{"formula": "Ge4SeTe3", "sg": "P4/mmm", "xc": "PET-OMAD-S (machine-learned potential)", "bulk modulus [GPa]": 58}
{"formula": "ordered SnTeSe0.5S0.5", "sg": "Pm, no. 6", "xc": "PET-OMat-S (machine-learned potential)", "bulk modulus [GPa]": 18}